First-principles data

With r2SCAN, we obtain for Zr on Si's site next to interstitial Li in α-quartz SiO2 (P3221) (charge +1) an average net Bader charge of 2 oxygen atoms at a distance of 1.4 Å from the defect centre of -1.48 e, an average net Bader charge of 2 silicon atoms at a distance of 2.8 Å from the defect centre of 3.22 e, a Bader charge of one O atom 2.9 Å from the defect center of -1.43 e, a Bader charge of one O atom 3.0 Å from the defect center of -1.43 e, an average net Bader charge of 2 oxygen atoms at a distance of 3.2 Å from the defect centre of -1.63 e and an average net Bader charge of 2 oxygen atoms at a distance of 3.6 Å from the defect centre of -1.62 e.

Calculations on electron-impact ion-pair formation from gas-phase SiCl3(NCO) yielding SiCl3⁺ and NCO⁻ with B2GP-PLYP-D3(BJ)//ωB97X-D3(BJ) (remark: not checked against measurements) yield a thermochemical reaction threshold ΔE(0 K) of 9.40 eV.

Calculations on an atomic O adlayer on Si-terminated hexagonal MoSi2(10-11) (simulation cell of 1.07 nm² in the surface plane) with RPBE//rev-vdW-DF2 (remark: not checked against measurements; the surface itself rearranges) yield an integral formation energy per adsorbate at 11.2 nm⁻², referred to gaseous O2 of -3.22 eV, an integral formation energy per adsorbate at 13.1 nm⁻², referred to gaseous O2 of -3.19 eV, an integral formation energy per adsorbate at 15.0 nm⁻², referred to gaseous O2 of -3.13 eV and an integral formation energy per adsorbate at 21.6 nm⁻², referred to gaseous O2 of -2.99 eV.

Calculations on an O atom (bonded to 2 Ga and 2 Zn at 1.88 to 2.07 Å) in a-In–Ga–Zn–O with cation ratio In:Ga:Zn = 1:4:1 (pristine structure from quench run 2) with r2SCAN (remark: such values missed their lab check; a learned potential made the glass) yield a ¹⁷O C_Q of -2.92 MHz and an asymmetry parameter of the nuclear quadrupole interaction of 0.73.

Calculations on the 49.1° [111] asymmetric tilt grain boundary (0 1 -1)/(-4 5 -1) in fcc Cu with RPBE (remark: not checked against measurements) yield a GB energy of 0.79 J/m^2.

Calculations on a neutral Sb atom on As's site in bare GaAs(111)B surface in its (2×2) phase (1.66 nm² slab cell) with r²SCAN+rVV10 (remark: this method missed its lab check) yield a segregation energy from the fifth atomic layer to an adatom's place (negative if favourable) of -0.64 eV, a segregation energy from the fifth atomic layer to the top atomic layer (a site that bears an adatom) (negative if favourable) of -0.17 eV, a segregation energy from the fifth atomic layer to the top atomic layer (a threefold site) (negative if favourable) of -0.27 eV and a total-energy difference E_3 − E_5 for segregation from the fifth to the third atomic layer of -0.04 eV.

Calculations on a surface O atom (bonded to 2 Al, and to Si of the adsorbate; 0.4 Å above the adsorbate-free surface's top heavy atom) beside reacted SiHMe3 (split into C2H7Si (on Al and O) and CH3 (on Al)) on bare α-Al2O3(0001) (coverage 0.73 per nm²) with HSE06 ΔSCF on r²SCAN+rVV10 geometries (remark: its lab check passed, but had no case like this; other products may be lower) yield an E_B(O 1s) (adsorbate-free surface E_vac = 0, calibrated to one experimental line) of 536.73 eV and a ΔE_B(O 1s) relative to the substrate line of 1.49 eV.

Calculations on Bi on free-standing graphene with a quadruple vacancy formed by removing one C and its three nearest neighbours (as adsorbed, periodic sheet model with 68 atoms) with r²SCAN+rVV10 yield a work function Φ from the vacuum level on the atom's side of 4.53 eV.

Calculations on the reaction Mo((CH3)3CN)2(N(CH3)2)2* → Mo(CH3C(CH2)(CH3)N)((CH3)3CN)(N(CH3)2)2* + H* on Mo(110) precovered with 9.1 NH per nm² (simulation cell of 1.75 nm² in the surface plane) with rev-vdW-DF2 (remark: this method missed its lab check on clean surfaces' barriers; it may split as it lands; the layer rearranges into a higher form than its reference, and a lower one may exist; getting through the layer probably has a higher barrier) yield a forward barrier E_a,fwd, referenced to the adsorbed reactant of 0.46 eV.

Calculations on the reaction Ta(NtBu)(NMe2)3 → Ta(NMe2)3* + NtBu* (Ta(NtBu)(NMe2)3 = (tert-butylimido)tris(dimethylamido)tantalum) on bare W(110) (1.13 nm² cell, gas at 10 Pa) with transition-state theory on rev-vdW-DF2//r²SCAN+rVV10 (remark: this method missed its lab check on sticking probabilities; crowded by its periodic images; with estimated vibrations) yield a log10 k_fwd (k_fwd in s⁻¹, adsorbed reactant) at 250 °C of 5.9.

Calculations on a Se_C center in 3C-silicon carbide (defect charge +1, spin magnetic moment 1 μ_B) with r2SCAN (remark: sensitive to a small gap between the defect's levels) yield a diagonal element of the isotropic on-site force-constant matrix of Se of 21.5 eV/Å².

Calculations on an O atom (bonded to 3 Ga; 3.60 Å from the defect) at an O vacancy holding one H (charge +1; as H on metal; the missing O was bonded to 4 Ga; nearest metals Ga at 1.8 Å, Ga at 2.0 Å, Ga at 2.2 Å, Ga at 2.2 Å and Ga at 3.3 Å) in non-crystalline In-Ga oxide of metal composition In:Ga = 1:2 with LAK on r²SCAN geometries (remark: such values missed their lab check; a learned potential made the glass) yield a ¹⁷O C_Q of 5.79 MHz.

With rev-vdW-DF2, we obtain for the reaction SiH2I* → SiH2* + I* on Si-terminated CoSi2(111) (remark: this method missed its lab check) a forward barrier E_a,fwd, referenced to the adsorbed reactant of 0.03 eV.

With LDA, we obtain for hexagonal wurtzite AlN containing scandium on 33.3% of cation sites, arranged as whole columns along [0001] (zero stress, Al32Sc16N48 supercell, homogeneous polarization switching via the layered hexagonal phase) (remark: the same calculation in r2SCAN+rVV10 missed its lab check; real films switch at far lower fields) an intrinsic coercive field for forward switching, from the steepest slope of the energy path of 11.5 MV/cm and an intrinsic coercive field from the maximum slope of the switching path, backward of 11.5 MV/cm.

Calculations on Ge-for-Al substitution at the (11-20) 180° domain wall of wurtzite-structure AlN (armchair inversion domain boundary, charge state +1, one defect per 107 Å² of wall area) with PBEsol on r²SCAN+rVV10 geometries (remark: not checked against measurements; uncorrected for its images' field, which can attract the wall) yield a defect–wall interaction energy, with attraction counted as positive of -0.009 eV and an energy difference between the two domains (absolute value) of 0.000 eV.

With r2SCAN, we obtain for a Zn atom (bonded to 4 O; 3.30 Å from the defect) at interstitial H (charge +1; as a hydroxyl; nearest metals Ga at 2.4 Å, In at 2.7 Å, In at 2.7 Å, Ga at 3.0 Å and Zn at 3.3 Å) in a-In–Ga–Zn–O with cation ratio In:Ga:Zn = 1:3:2 (remark: not checked against measurements; a learned potential made the glass; without the cell's charged background, about 0.2 eV higher per unit of positive charge; with the core hole its sign may differ) a Zn 1s XPS binding energy shift (initial-state approximation) referenced to the mean of all Zn sites in the defect-free film of -0.14 eV and an initial-state Zn 1s core-level binding energy shift relative to the same atom in the defect-free structure of 0.16 eV.

With ωB97M-V//ωB97X-D3(BJ), we obtain for MoOF⁺ → MoF⁺ + O (gas phase) (remark: not checked against measurements; unsure, as CCSD(T) disagrees) a dissociation energy at 0 K of 5.79 eV.

With optB88-vdW//rev-vdW-DF2, we obtain for the dissociation step *CH3CCCCH3 → *CH3CC + *CH3C on the (110) facet of NiAl terminated by both Al and Ni (remark: the same calculation in rev-vdW-DF2 missed its lab check) a forward barrier E_a,fwd, referenced to the adsorbed reactant of 1.29 eV.

With rev-vdW-DF2, we obtain for the reaction CN* → C* + N* on Ru/Si-terminated CsCl-type RuSi(110) (remark: not checked against measurements) a reaction energy at infinite separation of the adsorbed species of 0.29 eV.

Calculations on the reaction HCOOH* → HCO* + OH* on Ru(10-15) precovered with 0.6 cymene per nm² (1.69 nm² cell, cymene: p-cymene) with r²SCAN+rVV10//rev-vdW-DF2 (remark: the same calculation in rev-vdW-DF2 missed its lab check on clean surfaces' barriers; the search may have missed a lower arrangement of the layer; any barrier to entering the layer is left out) yield a transition-state level on the energy profile, with the gas-phase reactant as zero of -1.07 eV.

Calculations on the gas-phase ion-pair formation e⁻ + CH3 → CH2⁺ + H⁻ + e⁻ with CCSD(T)//ωB97X-D3(BJ) (remark: not checked against measurements) yield a thermochemical reaction threshold ΔE(0 K) of 14.32 eV.

With scalar-relativistic Hartree-Fock, we obtain for a free pair of neutral chromium and nickel atoms (zero of energy at infinitely separated atoms, lowest electronic state obtained) (remark: not checked against measurements) an interatomic potential at 0.25 Å of 7348.2 eV, an interatomic potential at 0.3 Å of 4728.3 eV, an interatomic potential at 0.35 Å of 3215.0 eV, an interatomic potential at 0.4 Å of 2284.8 eV, an interatomic potential at 0.45 Å of 1607.9 eV and an interatomic potential at 0.5 Å of 1120.3 eV.

Calculations on the gas-phase reaction SiH3(NMe2) → SiH3 + NMe2 with a collision-limit estimate on r²SCAN-D4//PBE0-D3(BJ) (remark: not checked against measurements) yield a common logarithm of an upper bound on the high-pressure-limit rate constant in s⁻¹ at 200 °C of -18.6, a common logarithm of an upper bound on the high-pressure-limit rate constant in s⁻¹ at 300 °C of -12.1 and a common logarithm of an upper bound on the high-pressure-limit rate constant in s⁻¹ at 400 °C of -7.6.

With PBE0-D3(BJ)//ωB97X-D3(BJ), we obtain for gaseous ICl2 (name: iodine dichloride) (remark: not checked against measurements) an ionization energy without geometry relaxation of 10.02 eV, an AIE of 9.05 eV, a vertical electron affinity (VEA) of 3.49 eV, an adiabatic electron affinity of 4.33 eV and a VDE (anion) of 4.41 eV.

With optB88-vdW//PBE0-D3(BJ), we obtain for the gas-phase reaction IrH(CO)4 → IrH(CO)3 + CO (remark: not checked against measurements) a reaction enthalpy Δ_rH at T = 298 K of 104.7 kJ mol⁻¹.

With r²SCAN+rVV10, we obtain for Ba-doped SrTiO3 perovskite (1 Ba replacing Sr per 4 f.u.) ((111)-oriented film under 0% biaxial strain, space group Pm) (remark: not checked against measurements; for one orientation of the dopants) an O character of the VBM of 0.99, a Ti weight at the conduction band minimum (CBM) of 0.93 and an O weight at the conduction band minimum (CBM) of 0.05.

With r²SCAN-D4 on a saddle from the learned potential OrbMol-v2, we obtain for the gas-phase protolysis Ir(C2H4)2Cp + HCl → Ir(C2H4)2Cl + CpH (remark: not checked against measurements; DFT didn't confirm this saddle) an electronic energy of the singlet transition state relative to the separated reactants of 74.6 kJ mol⁻¹.

Calculations on a Si atom (bonded to 3 Si at 2.33 to 2.35 Å; 2.5 Å from the defect's centre; 3.3 Å into the Si from the interface) at a Si vacancy (charge +1; spin moment 1 μB; 4.8 Å into the Si from the interface) in a stack of SiO2 on Si(001) (model 3) with HSE06 (remark: one small model of the interface) yield a q_IAO(Si) in the ground state of 0.10 e.

Calculations on a top Al atom (originally bonded to 4 F and 2 O) carrying 3 H (the surface has 3 F fewer) on a-AlOF (1.39 nm² supercell with the surface rebuilt) with r²SCAN+rVV10 (remark: a state may be metastable; one site of one small amorphous model) yield an atoms-in-molecules (AIM) Bader charge of Al of 2.49 e, a total Bader charge on the ligands of -2.31 e, a Δz(Al), outward positive of -0.01 Å, a bond length from the Al atom to its nearest bonded surface atom of 1.84 Å and a no. of Al-surface bonds left of 3.

Calculations on the gas-phase dissociation RuO4⁺ → RuO3 + O⁺ with ωB97M-V//ωB97X-D3(BJ) (remark: not checked against measurements; the double hybrid and the other functionals disagree; spin-contaminated) yield a dissociation energy at 0 K of 4.98 eV.

With LAK on r²SCAN geometries, we obtain for an In atom (neighbours O at 2.11, 2.14, 2.20, 2.20 and 2.23 Å; H at 1.90 Å; nearest metal In at 3.11 Å; 1.9 Å from the defect) at interstitial H (charge -1; as H on metal; nearest metals In at 1.9 Å, In at 2.0 Å, In at 2.8 Å, In at 2.8 Å and In at 3.3 Å) in a-In2O3 (remark: such values missed their lab check, which had only other elements; a learned potential made the glass; usually not the lowest form at this charge) a nuclear quadrupole interaction constant C_Q(¹¹⁵In) of 78 MHz and an asymmetry parameter of the nuclear quadrupole interaction of 0.58.

With r²SCAN+rVV10, we obtain for a surface Ir atom (bonded to 9 Ir, and to W of the adsorbate; level with the adsorbate-free surface's top heavy atom; one of 3 alike) beside the adsorbed product of the step W(CO)5* → W(CO)4* + CO* (earlier: W(CO)6 dissociates at its bond to CO) on bare Ir(111) surface (at a coverage of 0.98/nm²) (remark: the product may have lower forms) an Ir-Ir bond length (min) of 2.68 Å, a largest bonded Ir–Ir distance of 2.76 Å and a distance from surface Ir to the bonded W atom of the adsorbate of 2.65 Å.